Computed values

4H-silicon carbide, point defect Pd_Si, 4H polytype, charge +1, spin 1/2, on the hexagonal site of Si, about C3v symmetry, nucleus: Pd with 4 C at 2.02 to 2.09 Å, part of the defect, 2.09 Å from the atom with the most spin
functional: HSE06
net spin on the atom (in its Voronoi cell): 0.256 electrons
net s spin on the atom (in its PAW sphere): -0.002 electrons
net p spin on the atom (in its PAW sphere): 0.039 electrons
net d spin on the atom (in its PAW sphere): 0.168 electrons
net f spin on the atom (in its PAW sphere): 0.001 electrons

w-aluminum nitride, (Zr_Al + Ca_Al) complex, charge +1, spin 1/2, about C1 symmetry, nucleus: Zr with 4 N at 1.99 to 2.07 Å, part of the defect, 4.73 Å from the atom with the most spin
functional: r²SCAN on HSE06 geometries
remark: the isotropic part lacks core polarization; in a test radical the isotropic part was over 25% off the all-electron value
axial ⁹¹Zr hyperfine coupling b (A∥ = a + 2b): -0.06 MHz